Within r2SCAN+rVV10, orthorhombic Nb40Rb2Sb11Te4I2 [Imm2] is found to have a density of 7.84 g/cm³, an energy above competing phases of 39 meV/atom, a cohesive energy of 5.80 eV/atom and a states at Fermi level of 0.40 per eV per atom.
rhombohedral Pd2Ti3C2 [R-3m] was studied in DFT-r2SCAN, where its density equals 7.14 g/cm³, its energy above competing phases equals 55 meV/atom, its cohesive energy equals 6.16 eV/atom and its states at Fermi level equals 0.40 per eV per atom.
Within r2SCAN+U, rhombohedral TlFeB2O6 [R-3] is found to have a density of 6.14 g/cm³ and an energy above competing phases of -5 meV/atom.
Within DFT-r2SCAN, hexagonal ScC8 [P6/mmm] is found to have a density of 2.77 g/cm³, an energy above competing phases of 157 meV/atom, a cohesive energy of 7.20 eV/atom and a states at Fermi level of 0.18 per eV per atom.
Within r2SCAN+rVV10, Nb3Al2C [P4132] is found to have a density of 6.44 g/cm³, an energy above competing phases of -24 meV/atom, a cohesive energy of 6.48 eV/atom and a states at Fermi level of 0.29 per eV per atom.
When Bi2WO6 (Pca21) is measured, the density is 9.5 g/cm³. Bi2WO6 [Aea2] was studied in DFT-r2SCAN, where its density equals 9.23 g/cm³, its energy above competing phases equals -44 meV/atom and its cohesive energy equals 5.13 eV/atom.
Within r2SCAN+rVV10, Cs2K2Ni3F10 [I4/mmm] is found to have a density of 4.72 g/cm³, an energy above competing phases of 6 meV/atom and a cohesive energy of 4.29 eV/atom.
tetragonal Nb3Hf2C2 [I4/mmm] was studied in DFT-r2SCAN, where its density equals 10.26 g/cm³, its energy above competing phases equals 63 meV/atom, its cohesive energy equals 7.32 eV/atom and its states at Fermi level equals 0.62 per eV per atom.
cubic Mg16Si7PoO32 [P-43m] was studied in r2SCAN0, where its density equals 4.05 g/cm³ and its energy above competing phases equals 66 meV/atom.
Within DFT-r2SCAN, Sr3PdO4 [Pmm2] is found to have a density of 5.69 g/cm³, an energy above competing phases of 44 meV/atom and a cohesive energy of 5.02 eV/atom.
trigonal Ni6O7 [P-3m1] was studied in r2SCAN+U, where its density equals 6.44 g/cm³.
SnTaS3 [P1] was studied in r2SCAN+rVV10, where its density equals 6.29 g/cm³, its energy above competing phases equals 15 meV/atom, its cohesive energy equals 5.13 eV/atom and its states at Fermi level equals 0.38 per eV per atom.
Within DFT-r2SCAN, hexagonal Re5B6 [P63/mmc] is found to have a density of 14.84 g/cm³, an energy above competing phases of 13 meV/atom, a cohesive energy of 7.19 eV/atom and a states at Fermi level of 0.25 per eV per atom.
chalcopyrite MgGeAs2 was studied in r2SCAN+rVV10, where its density equals 4.20 g/cm³ and its cohesive energy equals 3.35 eV/atom.
Within DFT-r2SCAN, rhombohedral Sn2Ta3C2 [R-3m] is found to have a density of 12.36 g/cm³, a cohesive energy of 6.86 eV/atom and a states at Fermi level of 0.392 per eV per atom.
monoclinic Sn6Ni6Li5Na [P21/m] was studied in DFT-r2SCAN, where its density equals 6.44 g/cm³, its energy above competing phases equals 50 meV/atom, its cohesive energy equals 3.39 eV/atom and its states at Fermi level equals 0.38 per eV per atom.